{"formula": "aluminum nitride", "case": "pair made of a Ge-on-Al substitution and a Mg-on-Al substitution, charge +1, spin 1/2, about Cs symmetry, nucleus: N with 4 Al at 1.89 to 1.90 Å, 2.9 Å from the atom with the most spin, mean of 2 alike", "xc": "PBEsol on HSE06 geometries", "isotropic ¹⁴N hyperfine coupling a [MHz]": 1.38, "axial ¹⁴N hyperfine coupling b (A∥ = a + 2b) [MHz]": 3.06, "quadrupole coupling eQVzz/h of ¹⁴N [MHz]": 0.36, "net spin on the atom (in its Voronoi cell) [electrons]": 0.059}
{"formula": "gallium nitride", "case": "interstitial Mo atom, charge +1, spin 1/2, about C3v symmetry, nucleus: N with 4 Ga at 1.93 to 2.07 Å and 1 Mo at 2.36 Å, 2.36 Å from the atom with the most spin, mean of 3 alike", "xc": "r2SCAN on HSE06 geometries", "remark": "in a test radical the isotropic part was over 25% off the all-electron value", "isotropic ¹⁴N hyperfine coupling a [MHz]": -3.95, "axial ¹⁴N hyperfine coupling b (A∥ = a + 2b) [MHz]": 0.59}